## GeWO₅ (I4mm, no. 107), external pressure of 20 GPa
PBEsol results
volume per atom: 14.1 Å3/atom

## GaSb-I, +2% biaxial strain parallel to (001), zero out-of-plane strain
WC results
theoretical band-gap energy: 0.00 eV
measured: unstrained GaSb (F-43m): band gap = 0.67 eV (direct)

## In₄Te₂SeS, atomically thin sheet, uniaxial Δa/a_0 = -0.75%, with a the shortest lattice vector
MACE-MPA-0 (machine-learned potential) results
E_strained − E_unstrained: 0.254 meV atom⁻¹
uniaxial membrane stress (negative in compression): -0.287 N/m

## NbScSr₃O₇ (I4mm, no. 107), cell parameters taken from Sr₃GaNbO₇
PBEsol results
mean nearest-neighbour (NN) spacing: 2.084 angstrom
Sc-site bond length averaged over the 5 nearest neighbours: 1.987 angstrom